DFT results

Compound; System; Functional; Remark; Result
Co(CO)4 adsorbed on Co(0001); -; rev-vdW-DF2; "this method missed its lab check; a ligand is bound by another atom than usual"; "adsorption energy (negative if bound) -3.64 eV; formation energy (against Co(s), CH4(g), H2O(g) and H2(g)) 5.01 eV"
non-crystalline TiO2; reaction Ti-O + H2 → Ti-H + H-O of one molecule with one Ti-O bond, one typical site: 2.22 Å bond, attacked Ti with 6 O neighbors, leaving O with 4 Ti neighbors, angles to the bond 101°, 109° and 141°; r2SCAN+rVV10; "a learned potential made the glass; includes a lasting rearrangement of the glass"; zero-point correction to the energy of the molecule beside the bond before it reacts (relative to the free gas and the empty glass) 0.17 eV
the aqueous cleavage of the Si-N bond of Si(OH)-NH at a corner of the cage Si4(NH)6, whose other corners bear H (a cluster model of silicon nitride) by H3PO4; 3 further explicit waters, etchant at 1 mol/L, associative path; ωB97M-V/SMD//B3LYP-D4; "this method missed its lab check; ωB97M-V's Si-N barriers are far below those from measured etch rates"; "gas-phase electronic part of the Gibbs energy barrier at 25 °C 14.0 kJ/mol; continuum solvation part of the Gibbs energy barrier at 25 °C -12.0 kJ/mol; zero-point part of the Gibbs energy barrier at 25 °C 4.2 kJ/mol; thermal enthalpy part of the Gibbs energy barrier at 25 °C -3.0 kJ/mol; entropic (-TΔS) part of the Gibbs energy barrier at 25 °C 7.3 kJ/mol"
two-atom system of uncharged Na and Te in free space; lowest-energy spin-unrestricted solution found; scalar-relativistic r2SCAN; -; "expectation value of S² (0.25 Å apart) 3.75; expectation value of S² (0.3 Å apart) 3.75; expectation value of S² (0.35 Å apart) 0.75; expectation value of S² (0.45 Å apart) 0.75; expectation value of S² (0.5 Å apart) 0.75; expectation value of S² (0.6 Å apart) 0.76"